crystal, case, method, remark, "Zn 2p chemical shift in binding energy, referenced to the average of all Zn sites in the defect-free film [eV]"
a-InGaZnO4 at a low density of 5.24 g/cm³, "Zn atom (neighbours O at 1.97, 2.00 and 2.03 Å; H at 1.66 Å; nearest metal Zn at 2.80 Å; 1.66 Å from the defect) at interstitial H (charge -1; as H on metal; nearest metals Zn at 1.7 Å, Zn at 1.8 Å, Ga at 3.3 Å, In at 3.5 Å and In at 3.6 Å)", r2SCAN ΔSCF, "not checked against measurements; a learned potential made the glass; usually not the lowest form at this charge; includes a lasting rearrangement of the glass; without the cell's charged background, about 0.2 eV higher per unit of positive charge", 0.28